KAg3Zn2 in P6/mmm by r2SCAN meta-GGA → crystal density 6.62 g/cm3, energy above the lowest-energy combination of other phases 40 meV/atom, cohesive energy of the solid 2.08 eV/atom, DOS at the Fermi level 0.49 per eV per atom
ScHf2Sb in P42/mmc by r2SCAN meta-GGA → crystal density 10.02 g/cm3, energy above the lowest-energy combination of other phases 254 meV/atom, cohesive energy of the solid 5.17 eV/atom, DOS at the Fermi level 0.93 per eV per atom